{"compound": "LiAg2Ge", "system": "(110) slab, t ≈ 9 Å, outermost Ag atoms replaced with Mg", "method": "GGA-PBE", "electronic density of states near the Fermi level (within about 0.2 eV) [states/eV per atom]": 0.218}
{"compound": "In8N7As", "space_group": "Cm", "system": "Zn substituting for In (site 8 of 8), 12.5% Zn", "method": "GGA-PBE", "a-axis lattice constant [Å]": 26.24, "unit cell dimension b [Å]": 3.547, "c [Å]": 6.297, "⟨d_NN⟩ (dopant site, 4-fold coordination) [Å]": 2.343, "relative variation of the volume per atom [%]": 2.433}
{"compound": "Hf2NbZr3Zn6", "space_group": "Cmm2, orthorhombic", "method": "GGA-PBEsol", "ΔH_f [eV/atom]": -0.15}
{"compound": "ordered Sn0.5Si0.5O2", "space_group": "Cmmm, orthorhombic", "method": "LAK", "remark": "doubtful: it includes the strain energy of another functional's geometry", "ΔH_f [eV/atom]": -2.27}